Calculated properties

According to DFT-PBEsol, substitutional Cu on the Cd site in Cd1 Hg2 S3 (space group P3m1, trigonal) (1 in 4) (remark: doubtful: the moment doesn't fit the electron count, so bands are partly filled on this k-mesh) has a net spin moment of the cell of 0.500 μB and a largest spin moment on one atom of 0.134 μB. According to DFT-PBE, a neutral In antisite on the Ga site in Al1 Ga1 In1 N3 (space group P3m1, trigonal) (under -1.5% of biaxial strain in the (0001) plane (on the ordered crystal's own axes), 24-atom cell, from the pure elements) has a formation energy of 1.5 eV.